Simulation summary

PBE predicts that ordered GaAs0.2Sb0.8 [Imm2, no. 44] has an a-axis length of 4.345 Å, a lattice parameter b of 21.66 Å, a cell length c of 6.100 Å, a density of 5.269 g/cm^3, a mean nearest-neighbour distance of 2.616 Å and a minimum interatomic distance of 2.513 Å. r2SCAN gives the (110) face of RuNiGe2 [P4/mmm, no. 123] (t_film = 6.4 Å) an E_vac − EF of 4.6 eV.